Relaxed structures from a DFT study of B on Si's site at the perfect screw dislocation in SiC (F-43m)

They can include metastable forms and reference structures, such as a clean host or a free molecule. Learned potentials proposed many of the starting structures, and made any amorphous part.

The defect in the dipole's cell (BC288Si287, charge -1), relaxed in r2SCAN:
576
Lattice="16.3671 -15.1168 1.5399 15.8743 15.1168 -1.5401 0 0 12.3218" pbc="T T T"
Si 23.156 7.861 -0.751
C 10.643 7.191 -0.567
C 21.364 7.265 -0.596
C 19.581 4.761 -0.45
Si 10.644 5.308 -0.52
Si 12.423 7.833 -0.461
Si 19.552 10.422 -0.461
C 14.236 4.708 -0.386
Si 16.012 5.357 -0.384
C 16.002 7.244 -0.412
Si 17.781 7.89 -0.444
C 12.422 9.716 -0.427
C 17.772 9.779 -0.398
Si 14.193 10.367 -0.359
Si 14.264 2.822 -0.279
C 14.175 12.252 -0.243
Si 15.934 12.911 -0.216
C 10.923 -0.393 0.045
Si 31.327 0.306 0.026
C 15.876 14.797 -0.021
Si 25.948 0.272 0.071
Si 4.421 0.369 0.07
C 19.795 -2.775 0.303
Si 10.878 -2.282 0.294
C 4.373 2.249 0.299
Si 27.685 2.79 0.339
Si 21.582 -2.09 0.356
C 9.129 -2.993 0.522
C 25.912 2.152 0.451
Si 6.147 2.87 0.503
Si 9.096 -4.822 0.6
C 6.143 4.756 0.581
C 23.409 -5.338 0.666
Si 24.065 5.325 0.686
C 24.066 7.22 0.735
C 7.286 -5.368 0.839
Si 7.939 5.342 0.814
C 7.945 7.228 0.771
Si 25.202 -4.742 0.924
Si 22.262 2.86 0.936
C 22.27 4.743 0.898
Si 9.742 7.824 0.934
C 25.199 -2.855 1.019
Si 20.466 7.9 0.979
C 20.462 9.794 1.032
Si 5.422 -2.138 1.145
C 8.271 -0.463 1.121
C 9.805 2.144 1.073
C 11.553 4.682 1.065
Si 13.332 5.327 1.13
Si 18.685 5.382 1.099
C 13.324 7.212 1.096
C 18.68 7.27 1.079
Si 15.101 7.861 1.13
Si 11.523 10.34 1.104
C 3.651 -2.801 1.202
Si 26.964 -2.251 1.243
C 20.486 2.261 1.194
Si 11.576 2.795 1.174
C 16.908 4.738 1.165
C 15.092 9.747 1.172
Si 16.866 10.397 1.17
C 15.162 2.195 1.297
Si 16.93 2.851 1.267
C 16.839 12.284 1.287
Si 20.526 0.384 1.397
C 26.9 -0.37 1.543
C 18.78 -0.281 1.514
Si 9.948 0.266 1.459
Si 15.227 0.308 1.5
C 13.473 -0.35 1.55
C 5.318 -0.257 1.577
Si 1.749 0.339 1.553
Si 28.667 0.28 1.583
Si 13.521 -2.236 1.743
C 15.407 -12.922 1.754
Si 17.172 -12.266 1.775
C 11.756 -2.89 1.849
C 17.093 -2.826 1.761
Si 18.864 -2.163 1.772
C 28.607 2.167 1.823
Si 3.474 2.876 1.841
C 17.155 -10.378 1.879
Si 13.575 -9.792 1.919
Si 18.931 -9.73 1.94
Si 15.349 -7.254 1.918
C 15.341 -5.367 1.88
Si 17.119 -4.713 1.877
C 11.796 -10.435 1.987
C 13.57 -7.903 1.955
C 18.929 -7.842 1.965
C 20.713 -5.31 2.012
Si 11.765 -4.776 1.956
C 22.523 -2.789 2.049
Si 8.182 -2.252 2.009
Si 9.984 -7.294 2.12
Si 20.712 -7.2 2.061
C 9.986 -5.412 2.12
Si 22.509 -4.687 2.142
Si 6.998 0.444 2.106
C 7.053 2.308 2.096
Si 24.997 2.794 2.088
C 24.978 4.687 2.166
Si 23.159 7.87 2.327
Si 6.379 -4.7 2.442
C 23.187 2.247 2.43
C 8.859 4.696 2.428
C 26.116 -5.422 2.481
C 6.387 -2.797 2.538
Si 8.859 2.805 2.492
Si 21.368 5.376 2.474
C 10.642 7.195 2.518
C 21.367 7.265 2.48
Si 24.322 -2.259 2.581
Si 23.117 0.415 2.61
C 19.582 4.76 2.629
Si 10.647 5.312 2.562
Si 12.423 7.834 2.621
Si 17.779 7.888 2.637
Si 19.55 10.417 2.619
Si 19.592 2.876 2.728
C 14.231 4.703 2.696
Si 16.008 5.355 2.698
C 15.999 7.242 2.67
C 12.419 9.718 2.656
C 17.77 9.776 2.683
Si 14.192 10.368 2.724
C 27.888 -2.894 2.761
Si 2.729 -2.176 2.81
C 12.48 2.16 2.778
C 17.825 2.229 2.825
Si 14.255 2.815 2.803
C 14.173 12.254 2.841
Si 29.645 -2.237 2.86
Si 15.934 12.912 2.869
C 21.443 -0.269 2.992
Si 12.535 0.279 3.04
Si 17.876 0.344 3.017
C 10.731 -0.376 3.131
C 29.608 -0.351 3.062
C 2.631 -0.293 3.059
C 16.128 -0.319 3.062
Si 31.351 0.307 3.096
Si 4.365 0.36 3.142
C 15.878 14.798 3.067
Si 26.088 0.263 3.18
C 18.076 -12.89 3.292
Si 14.502 -12.299 3.33
C 14.422 -2.864 3.298
Si 16.186 -2.204 3.264
C 14.48 -10.41 3.435
Si 16.255 -9.76 3.428
C 18.019 -5.335 3.445
Si 14.442 -4.75 3.411
C 19.775 -2.797 3.382
Si 10.835 -2.253 3.374
Si 21.553 -2.152 3.446
C 4.372 2.251 3.38
Si 27.699 2.794 3.425
C 19.828 -10.356 3.488
C 16.248 -7.872 3.459
Si 12.671 -7.286 3.512
Si 18.027 -7.224 3.488
C 12.668 -5.401 3.482
Si 19.802 -4.689 3.506
C 24.412 -0.476 3.518
C 25.926 2.145 3.528
Si 10.893 -9.811 3.571
Si 21.608 -9.724 3.626
C 10.89 -7.927 3.617
C 21.609 -7.844 3.635
C 9.047 -2.822 3.598
Si 6.136 2.925 3.594
C 23.411 -5.367 3.747
Si 9.066 -4.748 3.677
C 6.139 4.784 3.67
Si 23.403 -7.246 3.795
Si 24.063 5.332 3.768
C 24.064 7.224 3.813
C 7.282 -5.351 3.92
Si 7.942 5.346 3.897
C 7.946 7.229 3.855
Si 25.224 -4.824 3.995
Si 22.26 2.859 4.046
C 22.267 4.743 3.976
Si 9.742 7.823 4.028
C 25.257 -2.996 4.077
C 11.546 4.674 4.149
Si 20.463 7.897 4.057
C 20.456 9.785 4.112
Si 5.423 -2.159 4.224
C 9.785 2.117 4.176
C 16.908 4.736 4.245
Si 13.329 5.323 4.213
Si 18.685 5.38 4.179
C 13.321 7.211 4.179
C 18.679 7.267 4.158
Si 15.1 7.86 4.212
Si 11.52 10.336 4.194
C 3.65 -2.811 4.282
Si 27.004 -2.286 4.317
C 20.488 2.238 4.264
Si 11.566 2.781 4.264
Si 16.929 2.849 4.347
C 15.091 9.747 4.254
Si 16.866 10.398 4.252
C 15.162 2.194 4.375
C 16.84 12.286 4.37
Si 20.519 0.353 4.494
C 13.471 -0.354 4.598
C 27.048 -0.398 4.59
C 5.258 -0.291 4.636
C 18.76 -0.286 4.585
Si 1.753 0.34 4.646
Si 15.223 0.306 4.561
Si 6.978 0.418 4.624
Si 9.902 0.241 4.718
Si 28.742 0.274 4.655
C 15.414 -12.922 4.833
C 17.085 -2.83 4.843
Si 13.516 -2.24 4.811
Si 17.177 -12.267 4.854
C 11.751 -2.896 4.907
Si 18.853 -2.17 4.855
C 28.622 2.162 4.901
Si 3.474 2.877 4.926
C 17.156 -10.38 4.959
Si 13.578 -9.79 5.001
Si 18.931 -9.734 5.02
C 13.57 -7.902 5.038
C 18.925 -7.849 5.045
Si 15.348 -7.255 5
C 15.338 -5.368 4.962
Si 11.764 -4.779 5.024
Si 17.114 -4.717 4.959
C 11.8 -10.433 5.071
Si 20.708 -7.214 5.14
C 20.701 -5.331 5.09
C 22.491 -2.834 5.103
Si 9.983 -7.293 5.183
C 9.983 -5.411 5.17
Si 22.493 -4.717 5.216
C 24.382 -0.481 5.199
C 7.042 2.241 5.155
Si 24.96 2.793 5.179
C 24.971 4.691 5.244
Si 8.175 -2.303 5.266
Si 23.156 7.865 5.409
Si 6.369 -4.714 5.53
Si 24.301 -2.32 5.498
C 23.154 2.257 5.544
C 8.85 4.692 5.509
C 26.113 -5.426 5.582
C 6.368 -2.824 5.641
C 8.264 -0.472 5.606
Si 8.839 2.799 5.572
Si 10.643 5.309 5.647
Si 21.363 5.385 5.555
C 10.64 7.193 5.604
C 21.364 7.267 5.558
C 19.583 4.755 5.706
Si 12.422 7.833 5.705
Si 17.781 7.89 5.718
C 12.417 9.716 5.743
Si 19.553 10.421 5.7
Si 19.596 2.869 5.807
C 14.236 4.707 5.777
Si 16.012 5.357 5.779
C 16.002 7.243 5.75
C 17.772 9.778 5.764
Si 14.189 10.367 5.808
C 27.883 -2.902 5.857
Si 2.732 -2.171 5.892
Si 29.64 -2.24 5.949
C 12.499 2.163 5.86
C 17.825 2.225 5.905
Si 14.264 2.821 5.883
C 14.168 12.252 5.927
Si 15.929 12.91 5.952
C 2.659 -0.286 6.15
C 16.107 -0.32 6.143
C 21.334 -0.321 6.053
Si 26.025 0.229 6.085
Si 12.62 0.279 6.119
Si 17.863 0.338 6.094
Si 23.034 0.443 6.09
C 10.924 -0.392 6.207
C 29.611 -0.355 6.162
Si 31.347 0.306 6.189
Si 4.421 0.369 6.234
C 15.87 14.796 6.153
Si 16.177 -2.206 6.344
C 18.076 -12.89 6.376
Si 14.509 -12.297 6.411
C 14.41 -2.861 6.379
C 14.483 -10.41 6.515
Si 16.257 -9.761 6.509
C 16.247 -7.875 6.54
C 18.014 -5.343 6.525
Si 14.436 -4.749 6.492
C 19.76 -2.817 6.459
Si 10.879 -2.281 6.455
Si 21.533 -2.169 6.509
C 4.374 2.25 6.461
Si 27.682 2.774 6.496
C 19.829 -10.355 6.57
Si 12.666 -7.283 6.594
Si 18.025 -7.228 6.568
C 12.659 -5.395 6.563
Si 19.794 -4.7 6.586
C 25.898 2.113 6.585
Si 10.887 -9.807 6.652
Si 21.607 -9.717 6.718
C 10.882 -7.914 6.697
C 21.608 -7.838 6.72
C 9.129 -2.992 6.683
Si 6.147 2.872 6.666
C 6.144 4.758 6.744
C 23.403 -5.353 6.826
Si 9.097 -4.821 6.761
Si 23.403 -7.237 6.878
Si 24.065 5.341 6.853
C 7.943 7.234 6.935
C 24.067 7.231 6.897
C 7.286 -5.366 7
Si 7.938 5.346 6.977
Si 25.197 -4.758 7.068
C 25.187 -2.877 7.129
Si 22.265 2.919 7.131
C 22.26 4.783 7.063
Si 9.734 7.844 7.102
Si 20.468 7.899 7.141
C 9.805 2.145 7.235
C 11.553 4.684 7.229
C 18.683 7.268 7.238
C 20.464 9.792 7.192
Si 5.422 -2.138 7.307
C 8.271 -0.462 7.282
C 20.495 2.245 7.344
Si 11.577 2.796 7.337
C 16.911 4.736 7.326
Si 13.333 5.328 7.293
Si 18.689 5.379 7.259
C 13.324 7.213 7.26
Si 15.101 7.861 7.293
C 15.092 9.747 7.335
Si 11.509 10.353 7.271
Si 16.865 10.396 7.333
C 3.651 -2.802 7.365
Si 26.958 -2.255 7.389
Si 16.933 2.848 7.431
C 15.165 2.194 7.46
C 16.837 12.283 7.451
C 26.902 -0.38 7.638
Si 9.949 0.266 7.621
Si 20.478 0.35 7.572
C 13.475 -0.351 7.714
C 5.318 -0.257 7.74
C 18.739 -0.294 7.672
Si 1.744 0.339 7.721
Si 15.229 0.307 7.665
Si 28.659 0.273 7.72
C 15.413 -12.922 7.916
Si 17.176 -12.266 7.937
C 17.082 -2.834 7.922
Si 13.522 -2.236 7.905
Si 18.851 -2.175 7.935
C 17.156 -10.379 8.041
C 15.336 -5.371 8.041
Si 17.113 -4.719 8.039
C 11.757 -2.889 8.011
C 28.602 2.16 7.979
Si 3.474 2.878 8.004
C 11.792 -10.445 8.145
Si 13.573 -9.797 8.08
Si 18.931 -9.732 8.102
C 13.567 -7.907 8.116
C 18.926 -7.846 8.126
Si 15.346 -7.258 8.079
Si 11.766 -4.774 8.118
Si 20.709 -7.204 8.223
C 20.704 -5.32 8.171
C 22.494 -2.801 8.181
Si 8.182 -2.251 8.17
Si 9.986 -7.289 8.283
C 9.988 -5.409 8.281
Si 22.495 -4.688 8.298
Si 6.998 0.445 8.268
C 7.053 2.31 8.258
Si 24.975 2.794 8.266
C 24.982 4.693 8.32
Si 23.073 0.47 8.503
Si 23.159 7.872 8.492
Si 6.38 -4.7 8.604
C 23.177 2.326 8.633
C 8.859 4.7 8.59
C 21.367 7.271 8.648
C 26.096 -5.389 8.652
C 6.388 -2.796 8.7
Si 24.296 -2.236 8.66
Si 8.86 2.808 8.654
Si 10.646 5.32 8.723
Si 21.368 5.384 8.651
C 10.639 7.208 8.679
C 19.585 4.76 8.789
C 16.002 7.24 8.83
Si 12.421 7.841 8.782
Si 17.781 7.886 8.798
C 12.414 9.725 8.817
C 17.772 9.774 8.843
Si 19.551 10.415 8.78
C 27.857 -2.883 8.932
C 12.482 2.16 8.939
Si 19.601 2.874 8.889
C 14.233 4.703 8.857
Si 16.011 5.353 8.859
Si 14.187 10.371 8.884
Si 2.727 -2.177 8.972
Si 29.619 -2.235 9.027
C 17.832 2.226 8.987
Si 14.257 2.815 8.964
C 14.162 12.257 9.002
Si 15.925 12.911 9.03
C 24.388 -0.507 9.111
C 21.42 -0.241 9.129
C 29.559 -0.351 9.235
C 2.629 -0.294 9.224
C 16.133 -0.32 9.233
Si 12.537 0.279 9.203
Si 17.884 0.34 9.191
C 15.861 14.797 9.23
C 10.733 -0.376 9.293
Si 25.991 0.237 9.298
Si 31.321 0.306 9.265
Si 4.363 0.36 9.305
Si 16.189 -2.205 9.429
C 18.075 -12.89 9.456
Si 14.496 -12.303 9.489
C 14.423 -2.865 9.461
C 19.779 -2.79 9.538
Si 10.837 -2.253 9.536
C 4.371 2.251 9.542
C 14.478 -10.412 9.595
C 19.829 -10.355 9.65
Si 16.254 -9.761 9.59
C 16.247 -7.872 9.621
Si 18.027 -7.222 9.649
C 12.669 -5.401 9.643
C 18.02 -5.333 9.605
Si 14.443 -4.751 9.573
Si 21.564 -2.112 9.586
Si 27.679 2.78 9.583
Si 10.892 -9.813 9.731
Si 12.671 -7.287 9.674
Si 19.804 -4.68 9.665
C 25.911 2.128 9.685
Si 21.609 -9.719 9.789
C 10.892 -7.927 9.777
C 21.61 -7.837 9.797
Si 9.067 -4.746 9.839
C 9.048 -2.821 9.76
Si 6.136 2.927 9.755
C 6.14 4.787 9.831
C 23.402 -5.344 9.909
Si 24.061 5.325 9.932
Si 23.402 -7.229 9.958
C 7.945 7.239 10.014
C 24.065 7.221 9.975
C 7.282 -5.349 10.082
Si 7.942 5.353 10.057
Si 25.198 -4.756 10.172
Si 22.276 2.849 10.226
C 22.267 4.744 10.157
Si 9.737 7.842 10.187
Si 20.463 7.898 10.224
C 25.196 -2.901 10.266
C 9.785 2.117 10.336
C 11.547 4.675 10.307
Si 18.687 5.38 10.34
C 13.323 7.211 10.336
C 18.68 7.266 10.32
C 20.456 9.786 10.276
C 3.651 -2.813 10.442
Si 5.424 -2.16 10.384
C 20.491 2.262 10.429
Si 11.567 2.782 10.423
C 16.909 4.736 10.406
Si 13.33 5.324 10.372
Si 15.101 7.86 10.371
C 15.093 9.747 10.411
Si 11.515 10.35 10.354
Si 16.867 10.398 10.41
Si 26.95 -2.256 10.492
C 15.165 2.194 10.536
Si 16.933 2.849 10.508
C 16.841 12.286 10.526
Si 15.227 0.307 10.727
Si 20.574 0.39 10.662
C 13.475 -0.354 10.762
C 26.913 -0.382 10.794
C 5.26 -0.292 10.796
C 18.801 -0.277 10.763
Si 1.744 0.339 10.807
Si 28.655 0.272 10.831
Si 6.979 0.418 10.784
Si 9.901 0.241 10.879
C 15.404 -12.923 10.995
Si 17.171 -12.268 11.016
C 17.097 -2.824 11.006
Si 13.518 -2.239 10.973
Si 18.872 -2.158 11.016
C 17.155 -10.38 11.12
C 15.342 -5.366 11.124
Si 17.121 -4.711 11.121
C 11.753 -2.896 11.068
C 28.603 2.162 11.065
Si 3.472 2.877 11.086
C 11.794 -10.441 11.229
Si 13.573 -9.795 11.162
Si 18.931 -9.73 11.182
C 13.569 -7.905 11.199
C 18.928 -7.843 11.206
Si 15.349 -7.255 11.161
Si 11.764 -4.78 11.186
Si 9.983 -7.295 11.344
Si 20.711 -7.2 11.302
C 9.984 -5.412 11.331
C 20.708 -5.312 11.251
C 22.486 -2.786 11.262
C 7.043 2.241 11.315
Si 24.946 2.744 11.337
Si 22.497 -4.674 11.377
Si 8.175 -2.303 11.427
C 24.962 4.664 11.404
C 26.105 -5.397 11.743
Si 6.369 -4.714 11.693
Si 24.248 -2.17 11.739
C 23.145 2.123 11.713
Si 8.839 2.799 11.731
C 8.85 4.692 11.667
Si 21.367 5.38 11.721
C 6.369 -2.824 11.802
C 8.263 -0.472 11.767
C 27.87 -2.888 12.018
Si 2.733 -2.171 12.05
C 12.499 2.163 12.019
Si 19.595 2.878 11.967
Si 29.627 -2.236 12.109
B 22.985 0.518 12.076
C 17.827 2.229 12.068
C 21.51 -0.189 12.248
C 24.208 -0.361 12.265
C 29.574 -0.351 12.325
C 2.659 -0.287 12.306
C 16.121 -0.316 12.308
Si 12.618 0.278 12.279
Si 17.883 0.343 12.258
C 18.072 -12.89 12.536
C 14.415 -2.859 12.54
Si 16.185 -2.202 12.506
Si 14.496 -12.301 12.571
C 14.48 -10.411 12.676
C 19.829 -10.353 12.731
Si 16.255 -9.76 12.669
C 16.251 -7.87 12.701
Si 18.031 -7.218 12.729
C 12.66 -5.396 12.724
C 18.027 -5.328 12.687
Si 14.438 -4.747 12.653
Si 19.813 -4.672 12.746
Si 10.879 -9.82 12.812
Si 12.665 -7.286 12.754
Si 21.608 -9.713 12.878
C 10.879 -7.922 12.857
C 21.611 -7.832 12.88
Si 23.406 -7.227 13.038
